* VRh2Ni [P4/mmm]: HSE06 mean atomic volume 12.5 A^3/atom
* GaMoO4F [P4/nmm], pressure: 12 GPa: HSE12s mean atomic volume 11.8 A^3/atom
* Mg2InNbO6 [R3]: PBEsol mean atomic volume 11.2 A^3/atom
* Hg2Zn3S2Te3 [Imm2]: LDA mean atomic volume 26.2 A^3/atom
* C2H3AgClN [P21/m]: PET-OMat-S+D3(BJ) (machine-learned potential) mean atomic volume 13.4 A^3/atom
* Sc3Te2Se [P-3m1]: MACE-MPA-0 (machine-learned potential) mean atomic volume 23.9 A^3/atom
* La2NiPtSi2 [Pc]: HSE06 mean atomic volume 21.2 A^3/atom
* SrCaAuBi [F-43m]: HSE06 mean atomic volume 29.7 A^3/atom